Computed values

DFT-r2SCAN gives a neutral tellurium monovacancy in BeZnSeTe (#25) (32-atom cell, from the pure elements) an energy of formation of 2.90 eV.
DFT-r2SCAN predicts that a neutral iron monovacancy (next to 6 Co and 6 Ni) in Fe3Co4Ni5 (#115) (48-atom cell, from the pure elements) (remark: doubtful: it includes the strain energy of another functional's geometry) has an energy of formation of 2.08 eV.
SevenNet-l3i5+D3(BJ) (machine-learned potential) gives a neutral nitrogen monovacancy in YTiNO2 (#24) (40-atom cell, from the pure elements) an energy of formation of 3.34 eV.
DFT-HSE06 predicts that the neutral nitrogen self-interstitial in YWN3 (#26) (30-atom cell, from the pure elements) (remark: doubtful: it includes the strain energy of another functional's geometry) has an energy of formation of 2.97 eV.
PET-MAD-S 1.6 (machine-learned potential) predicts that neutral selenium on the sulfur site (site 3 of 5) in Pb7S5SeTe (#8) (42-atom cell, from the pure elements) has an energy of formation of 0.05 eV.
SOGGA11 gives neutral bismuth on the tellurium site (site 1 of 3) in Sn4BiTe5 (#166) (30-atom cell, from the pure elements) (remark: doubtful: it includes the strain energy of another functional's geometry) an energy of formation of 0.50 eV.
PET-OMAD-S (machine-learned potential) gives a neutral mercury monovacancy in AgHg2GaSe4 (#121) (32-atom cell, from the pure elements) an energy of formation of 1.62 eV.
DFT-HSE06 predicts that a neutral Pd vacancy in SrScPd2Al (I-4m2) (25-atom cell, from the pure elements) (remark: doubtful: it includes the strain energy of another functional's geometry) has an energy of formation of 2.48 eV.
DFT-r2SCAN gives a neutral gallium monovacancy (next to 4 Al, 6 Ga and 2 Y) in YGa4Al (#51) (48-atom cell, from the pure elements) (remark: doubtful: it includes the strain energy of another functional's geometry) an energy of formation of 0.07 eV.
DFT-r2SCAN gives a neutral zirconium monovacancy (next to 3 Hf, 12 Zn and 1 Zr) in HfZr3Zn8 (#156) (36-atom cell, from the pure elements) an energy of formation of 1.77 eV.
SevenNet-l3i5+D3(BJ) (machine-learned potential) predicts that neutral antimony on the indium site (site 1 of 3) in In5GaP4Sb2 (#21) (24-atom cell, from the pure elements) has an energy of formation of 1.04 eV.
DFT-PBEsol gives a neutral carbon interstitial defect in PdNi3In6 (#156) (30-atom cell, from the pure elements) (remark: doubtful) an energy of formation of 3.54 eV.